First-principles data

Task: estimate the r²SCAN result for BeZn on amorphous ZrO2 (remark: a learned potential made the glass).
Answer: work function Φ of the detached electrode 4.107 eV and work per unit area to separate the interface without relaxation 2.532 J/m^2

Task: estimate the r²SCAN result for crystalline Ta3ZrN4 on top of ZrO2, with 4.5 O/nm² at the interface (remark: a learned potential made the glass).
Answer: work function Φ of the detached electrode 6.082 eV

Q: What does r²SCAN give for crystalline Hf3TiN4 on top of ZrO2, with 2 O/nm² at the interface (remark: a learned potential made the glass)?
A: The work function Φ of the detached electrode is 4.821 eV and the work per unit area to separate the interface without relaxation is 4.821 J/m^2.

Q: What does r²SCAN give for crystalline Hf3Nb on top of HfO2, with 4.5 O/nm² at the interface (remark: a learned potential made the glass)?
A: The work function Φ of the detached electrode is 3.946 eV and the work per unit area to separate the interface without relaxation is 3.326 J/m^2.

Q: What does r²SCAN give for Os3Nb on top of HfO2 (remark: a learned potential made the glass)?
A: The work function Φ of the detached electrode is 4.197 eV and the work per unit area to separate the interface without relaxation is 2.855 J/m^2.

Task: estimate the r²SCAN result for Sc3Mo on top of ZrO2 (remark: a learned potential made the glass).
Answer: work function Φ of the detached electrode 3.171 eV and work per unit area to separate the interface without relaxation 4.466 J/m^2

Q: What does r²SCAN give for Ru3Sb on top of Al2O3 (remark: a learned potential made the glass)?
A: The work function Φ of the detached electrode is 4.504 eV and the work per unit area to separate the interface without relaxation is 0.424 J/m^2.

Q: What does r²SCAN give for largely disordered Hf3Ag on amorphous ZrO2 with 7 O/nm² between them (remark: a learned potential made the glass)?
A: The work function Φ of the detached electrode is 3.925 eV.

Q: What does r²SCAN give for crystalline Ru on amorphous HfO2 with 7 O/nm² between them (remark: a learned potential made the glass)?
A: The work function Φ of the detached electrode is 6.117 eV and the work per unit area to separate the interface without relaxation is 1.600 J/m^2.

Task: estimate the r²SCAN result for crystalline MoSc on top of ZrO2 (remark: a learned potential made the glass).
Answer: work function Φ of the detached electrode 3.290 eV and work per unit area to separate the interface without relaxation 4.097 J/m^2

Q: What does r²SCAN give for crystalline W3MoC4 on top of HfO2, with 2 O/nm² at the interface (remark: a learned potential made the glass)?
A: The work function Φ of the detached electrode is 5.272 eV and the work per unit area to separate the interface without relaxation is 2.780 J/m^2.

Q: What does r²SCAN give for crystalline MoTaN2 on amorphous HfSiO4 with 7 O/nm² between them (remark: a learned potential made the glass)?
A: The work function Φ of the detached electrode is 6.033 eV.

Q: What does r²SCAN give for largely disordered Pb3Ti on top of ZrO2 (remark: a learned potential made the glass)?
A: The work function Φ of the detached electrode is 3.680 eV and the work per unit area to separate the interface without relaxation is 1.176 J/m^2.

Q: What does r²SCAN give for Co3Mo on top of Al2O3 (remark: a learned potential made the glass)?
A: The work function Φ of the detached electrode is 4.286 eV and the work per unit area to separate the interface without relaxation is 1.758 J/m^2.

Q: What does r²SCAN give for W3Mo on top of ZrO2 (remark: a learned potential made the glass)?
A: The work function Φ of the detached electrode is 4.217 eV and the work per unit area to separate the interface without relaxation is 3.148 J/m^2.

Q: What does r²SCAN give for ZnZr on top of ZrO2 (remark: a learned potential made the glass)?
A: The work function Φ of the detached electrode is 3.452 eV and the work per unit area to separate the interface without relaxation is 2.932 J/m^2.

Q: What does r²SCAN give for crystalline Ta3Ru on top of ZrO2, with 4.5 O/nm² at the interface (remark: a learned potential made the glass)?
A: The work function Φ of the detached electrode is 5.012 eV and the work per unit area to separate the interface without relaxation is 3.214 J/m^2.

Task: estimate the r²SCAN result for Sn3Pt on top of HfSiO4 (remark: a learned potential made the glass).
Answer: work function Φ of the detached electrode 4.273 eV and work per unit area to separate the interface without relaxation 0.300 J/m^2

Q: What does r²SCAN give for crystalline HfYC2 on top of ZrO2, with 2 O/nm² at the interface (remark: a learned potential made the glass)?
A: The work function Φ of the detached electrode is 4.294 eV and the work per unit area to separate the interface without relaxation is 4.107 J/m^2.

Q: What does r²SCAN give for W3Be on top of HfO2 (remark: a learned potential made the glass)?
A: The work function Φ of the detached electrode is 4.264 eV and the work per unit area to separate the interface without relaxation is 3.021 J/m^2.

Task: estimate the r²SCAN result for largely disordered NbNi on top of Al2O3 (remark: a learned potential made the glass).
Answer: work function Φ of the detached electrode 3.894 eV and work per unit area to separate the interface without relaxation 2.667 J/m^2

Task: estimate the r²SCAN result for crystalline Ti3TaN4 on top of HfSiO4, with 4.5 O/nm² at the interface (remark: a learned potential made the glass).
Answer: work function Φ of the detached electrode 5.723 eV

Task: estimate the r²SCAN result for crystalline NbZn on amorphous ZrO2 with 7 O/nm² between them (remark: a learned potential made the glass).
Answer: work function Φ of the detached electrode 4.694 eV and work per unit area to separate the interface without relaxation 3.037 J/m^2

Q: What does r²SCAN give for W3Zr on top of HfSiO4 (remark: a learned potential made the glass)?
A: The work function Φ of the detached electrode is 3.361 eV and the work per unit area to separate the interface without relaxation is 2.087 J/m^2.